We ran CCSD(T)//ωB97X-D3(BJ) on the gas-phase dissociative ionization e⁻ + CF3CH=CHF → CF3CCHF⁺ (rearranged) + H + 2 e⁻ (parent molecule: (E)-1,3,3,3-tetrafluoropropene) and found that its thermochemical threshold energy at 0 K is 12.88 eV.
When oxygen interstitial (O_i) in amorphous InGaZnO$_{4}$ (at a site where it rests at charge 0 as a peroxide ion, with O bonded to Ga at 2.05 Å, and O bonded to In at 2.15 Å, In at 2.21 Å, In at 2.65 Å, Fermi level at the conduction band minimum, against ½O2) is calculated with DD-PBE0 (remark: a learned potential made the glass; not checked against measurements, and a related check on crystals missed; one site in one model), the formation energy (charge 0) is 1.06 eV and the formation energy (charge -2) is -1.26 eV.
When the reaction CH3OH* → CH3O* + H* on N-terminated ε-TaN(10-11) is calculated with rev-vdW-DF2 (remark: this method missed its lab check), the activation barrier from the adsorbed reactant is 0.18 eV and the energy of the transition state relative to the gas-phase reactant is -1.31 eV.
When an added O atom (bonded to 1 Ti at 1.70 Å and 1 Si at 1.81 Å with an angle of 160°; 2.0 Å into the amorphous SiO2 from the electrode's outer plane) at interstitial O (2.0 Å into the amorphous SiO2 from the electrode's outer plane) in a stack of amorphous HfO2 and amorphous SiO2 between TiN(001) electrodes with 1.7 more O per nm² is calculated with LAK ΔSCF on r2SCAN geometries (remark: atoms' shifts narrowly missed their lab check; one small model of the interface; the oxide's binding energies are probably too high), the core-level O 1s binding energy (from the Fermi level, calibrated to one measured line) is 529.60 eV.